DFT results

## CaZnAl3 [I-4m2]
r2SCAN meta-GGA results
colour CIELAB (L*): 81
colour CIELAB (a*): 5
colour CIELAB (b*): -7
colour CIELAB (C*): 8